DFT results

HfZrNb2N4 [Pmm2] (+1% biaxial strain in the (001) plane) was studied in PET-OMat-S (machine-learned potential), where its strain-induced change in total energy equals 3.847 meV/atom and its average in-plane stress (σ_xx + σ_yy)/2 (tensile > 0) equals 5.308 GPa. Within GGA-PBE, rhombohedral Cr1 O3 V1 [R32, No. 155] (biaxially strained by +1% in the (0001) plane) is found to have a total magnetic moment per atom of 0.00 μ_B/atom. tetragonal ordered MgSn₀.₅Si₀.₅N₂ [I-4, No. 82] (uniaxial [100] strain of +1.5%) was studied in DFT-LDA, where its strain-induced change in total energy equals 1.077 meV/atom and its axial stress under uniaxial loading (tensile positive) equals 2.157 GPa. trigonal Ge1 Si2 [P-3m1, No. 164] (biaxially strained by +2% in the (0001) plane) was studied in r2SCAN meta-GGA, where its conduction-band effective mass equals 0.28 m_0. Within rSCAN, tetragonal Pb2 Pt1 [I4/mmm, No. 139] is found to have a N(E) within ~0.2 eV of E_F of 0.569 states/eV per atom and a mean Fermi velocity ⟨v_F⟩ of 7.839 10⁵ m/s. Within PBE+D3(BJ), alpha-tin monoxide (biaxially strained by +1.6% in the (100) plane) is found to have a strain-induced change in total energy of 0.550 meV/atom, an average in-plane stress (σ_xx + σ_yy)/2 (tensile > 0) of 0.458 GPa and a N(E) within ~0.2 eV of E_F of 0.033 states/eV per atom. Within AM05, rhombohedral Mn2 Se3 [R-3, No. 148] is found to have a N(E) within ~0.2 eV of E_F of 0.644 states/eV per atom and a maximum local spin moment of 2.612 Bohr magnetons. tetragonal ordered Ba₀.₅Sr₀.₅Zr₀.₅Ti₀.₅O₃ [I-4, No. 82] was studied in GGA-PBE (remark: doubtful), where its hole eff. mass (directional harmonic avg.) equals 1.399 m_0.